{"compound": "Sr2CdTeO6", "space_group": "C2/m", "method": "mBEEF", "remark": "doubtful: it includes the strain energy of another functional's geometry", "E_f [eV per atom]": -2.21}